Simulation summary

| formula | case | theory | remark | result |
|---|---|---|---|---|
| a-SiO2 (4.1 OH/nm²) | MoO2Cl2 adsorbed on a full inhibitor layer of (diethylamino)trimethylsilane (bound by SiMe3(NEt2) + H* → SiC3H9* + C4H11N; 2.8 per nm²), less one molecule per cell,, A = 1.45 nm², P = 10 Pa | transition-state theory on HSE06-D3(BJ)//r²SCAN+rVV10 | not checked against measurements; one patch of a glass that a learned potential made; the slab has a lower form; with estimated vibrations | log10 of the fractional coverage of physisorbed or chemisorbed intact molecules in equilibrium with the gas at 400 °C, not counting reactions -8.5 |
| elementary step SiH2OC(CF3)(CHC(CF3)(O))* → SiH2* + hfac* over Ir(211) | hfac: hexafluoroacetylacetonate | r²SCAN+rVV10//rev-vdW-DF2 | not checked against measurements; a pose with a barely broken bond is lower | reaction energy E_rxn, non-interacting separate adsorbates 0.00 eV |
| Al0.67Sc0.33N, layered hexagonal, buckling suppressed by constraint, La dopant on 16.7% of cation sites | 0 GPa, Al24Sc16La8N48 quasirandom supercell, single configuration | DFT (PBEsol) | not checked against measurements | energy relative to the wurtzite phase 115.0 meV per formula unit |
| amorphous InGaZnO4 of low density (5.24 g/cm³) | O atom (neighbours Zn at 1.92 Å (which has 4 O), In at 2.16 Å (5 O), In at 2.38 Å (4 O), In at 2.41 Å (6 O); 2.63 Å from the defect) at an O vacancy holding one H (charge 0; as H on metal; the missing O was bonded to 2 In and 2 Zn; nearest metals In at 2.1 Å, Zn at 2.4 Å, In at 2.4 Å, Zn at 2.6 Å and Ga at 4.1 Å) | DFT (r2SCAN) | a learned potential made the glass; this form is never the stable one in HSE06 | s-orbital spin population in the atom's PAW sphere 0.006 electrons; α minus β p-electron population in the atom's PAW sphere 0.059 electrons |